Within LDA, Mg2Ag3Cd3 (P-6m2) (+1.6% uniaxial strain along [1-100], other dimensions held) is found to have an electronic DOS in a window of about ±0.2 eV centered on the Fermi energy of 0.307 states/eV per atom.

Within AM05, Nb3B2 (P4/mbm) (+3% uniaxial strain along [110]) is found to have an electronic DOS in a window of about ±0.2 eV centered on the Fermi energy of 0.274 states/eV per atom.

Within vdW-DF-C09, Sc3Pd2Zn3Ga (P-6) (remark: doubtful) is found to have an electronic DOS in a window of about ±0.2 eV centered on the Fermi energy of 0.610 states/eV per atom.

Within N12, Mo4Co3Pt3 (P3m1) is found to have an electronic DOS in a window of about ±0.2 eV centered on the Fermi energy of 1.110 states/eV per atom, a near-E_F spin polarization of -24.31 % and a max. atomic spin moment m_s of 1.743 μB.

NbPd7 (Fm-3m) (at 3 GPa) was studied in LDA, where its electronic DOS in a window of about ±0.2 eV centered on the Fermi energy equals 0.762 states/eV per atom.

Pt7Pd (Fm-3m) (+0.75% biaxial strain in the (001) plane) was studied in LAK, where its electronic DOS in a window of about ±0.2 eV centered on the Fermi energy equals 1.835 states/eV per atom.

Within r2SCAN, CaLaGa4 (F-43m) (on the lattice of CaLaAl4) is found to have an electronic DOS in a window of about ±0.2 eV centered on the Fermi energy of 0.550 states/eV per atom.

Ir2CuAl (P4/mmm) was studied in vdW-DF-C09, where its electronic DOS in a window of about ±0.2 eV centered on the Fermi energy equals 0.926 states/eV per atom, its mean magnitude of the group velocity on the Fermi surface equals 3.094 10⁵ m/s, its Voigt–Reuss–Hill shear modulus equals 113.5 GPa, its E_Hill equals 297.3 GPa, its stiffness matrix element C11 equals 452.0 GPa and its stiffness matrix element C12 equals 118.0 GPa.

Co6BGe2 (P-62m) was studied in r2SCAN, where its electronic DOS in a window of about ±0.2 eV centered on the Fermi energy equals 0.727 states/eV per atom, its near-E_F spin polarization equals -68.23 % and its max. atomic spin moment m_s equals 1.322 μB.

Cu3NiTe4 (P-43m) (on the lattice of Cu3ZnTe4) was studied in PBEsol, where its electronic DOS in a window of about ±0.2 eV centered on the Fermi energy equals 0.636 states/eV per atom.

CuAgIrBr6 (R3) was studied in LDA, where its electronic DOS in a window of about ±0.2 eV centered on the Fermi energy equals 1.024 states/eV per atom.

Ta9Ir (C2/m) (+2% uniaxial strain along [010]) was studied in LDA, where its electronic DOS in a window of about ±0.2 eV centered on the Fermi energy equals 0.914 states/eV per atom.